First-principles data

non-crystalline In–Ga–Zn oxide with [In]:[Ga]:[Zn] = 2:1:2, Ga atom (neighbours O at 1.79, 1.85 and 1.96 Å; nearest metal Zn at 2.88 Å; 1.83 Å from the defect) with the most spin in its sphere at an O vacancy with one H 3.8 Å away (charge 0; as H on metal; the missing O was bonded to 2 In and 1 Zn; the metals nearest to the vacant site are Zn at 1.6 Å, Ga at 1.8 Å, Zn at 2.2 Å, Zn at 3.1 Å and In at 3.1 Å) / HSE06 on r2SCAN geometries (remark: a learned potential made the glass; this form is never the stable one in HSE06) / s-channel spin population in the atom's projector augmented-wave sphere 0.082 electrons / p component of the local spin magnetization in the PAW sphere 0.095 electrons / d-orbital spin population in the atom's PAW sphere 0.017 electrons
monoclinic HfO2, sulfur substitutional on oxygen adjacent to a nitrogen substitutional on oxygen (S_{O}–N_{O}), charge 0, spin 1/2, on the O site with 4 Hf at a mean 2.20 Å and the O site with 3 Hf at a mean 2.08 Å, about C1 symmetry, nucleus: O with 4 Hf at 2.14 to 2.25 Å, 2.61 Å from the atom with the most spin / HSE06 hybrid DFT (remark: this charge is never the stable one) / smallest-magnitude principal value of the ¹⁷O hyperfine tensor -4.22 MHz / principal component of A(¹⁷O) with the second-largest magnitude -4.48 MHz / ¹⁷O HFC principal value Aii (greatest in magnitude) -16.4 MHz / core correction A1c to the ¹⁷O Fermi-contact hyperfine coupling 3.05 MHz
the aqueous cleavage of the Ge-Si bond of Ge(OH)-Si at a corner of a ten-atom cage cut from silicon and capped with H, as on a (111) face, with Si elsewhere (a cluster model of SiGe) by F⁻, 3 further explicit waters, etchant at 1 mol/L, an alternative to the lowest path found, associative path / r2SCAN-D4/SMD//B3LYP-D4 (remark: this method missed its lab check; ωB97M-V's barriers for Ge and SiGe are far above those from measured etch rates) / Gibbs free energy barrier at 25 °C (largest rise from the reactants or any preceding minimum) 133.2 kJ/mol
CoSi2 (Fm-3m), palladium substitutional on cobalt (Pd_{Co}) / optB86b-vdW on r2SCAN geometries (remark: not checked against measurements) / solution energy of Pd relative to bulk Pd and bulk Co 0.72 eV
Co65Ti35 with an amorphous structure, melt-quenched, begun with parallel moments / LDA on PBEsol geometries (remark: a learned potential made the glass) / DOS at the Fermi level 1.1 states/(eV atom)
NF3 on the fully Si–CH3 terminated Si(111) surface, coverage 0.87 per nm², intact / r2SCAN+rVV10 (remark: not checked against measurements) / adsorption energy, negative when adsorption is favourable -0.15 eV
wurtzite AlN, hydrogen in an interstitial position adjacent to a titanium substitutional on aluminum (H_{i}–Ti_{Al}), charge -2, spin 1, about Cs symmetry, nucleus: Al with 4 N at 1.82 to 1.91 Å, 3.07 Å from the atom with the most spin, mean of 2 alike / DD-PBE0 on HSE06 geometries / ²⁷Al CQ -4.48 MHz / net spin within the atom's Voronoi cell 0.010 electrons
(100) facet of LiF, ligand transfer F* + Htfac → tfac* + HF (tfac = trifluoroacetylacetonate), which hands tfac to a top Li atom (originally bonded to 5 F), 1.18 nm² cell / r2SCAN+rVV10 (remark: the ligand ends on another atom) / reaction ZPE change, ΔZPE_rxn (separated products minus separated reactants) -0.11 eV